{"formula": "(10-11) AlCo₃FeGaScTi surface", "sg": "R3m", "xc": "r²SCAN", "surface energy σ [J m-2]": 2.3}
{"formula": "(110) MoO₄Ta surface", "sg": "P-42₁m", "xc": "r²SCAN+U", "surface energy σ [J m-2]": 1.1}
{"formula": "FeNi4", "sg": "I4/m", "case": "(121) surface", "xc": "r²SCAN", "surface energy σ [J m-2]": 2.1}
{"formula": "(213) MnN₄Sn₂Zn surface", "sg": "I-4", "xc": "r²SCAN+rVV10", "surface energy σ [J m-2]": 1.5}
{"formula": "Heusler Co2TiSn", "sg": "Fm-3m", "case": "(110) surface", "xc": "GGA-PBEsol", "surface energy σ [J m-2]": 1.8}
{"formula": "Cs12BaI14", "sg": "R-3", "case": "(14-50) surface", "xc": "r²SCAN", "surface energy σ [J m-2]": 0.1}
{"formula": "Co6RhPt", "sg": "P-6m2", "case": "(20-21) surface", "xc": "r²SCAN", "surface energy σ [J m-2]": 2.3}
{"formula": "GeBr₂ (germanium dibromide)", "sg": "Fd-3m", "case": "(111) facet", "xc": "r²SCAN", "surface energy σ [J m-2]": 0.1}
{"formula": "(211) CdCs₂I₆Sr surface", "sg": "I4/m", "xc": "r²SCAN+rVV10", "surface energy σ [J m-2]": 0.2}
{"formula": "NO2", "sg": "R-3", "case": "(0001) surface", "xc": "r²SCAN+rVV10", "surface energy σ [J m-2]": 0.1}
{"formula": "(0001) TiU surface", "sg": "P6/mmm", "xc": "r²SCAN", "surface energy σ [J m-2]": 2.2}
{"formula": "(121) orthorhombic O₃SrTc surface", "xc": "r²SCAN", "surface energy σ [J m-2]": 1.5}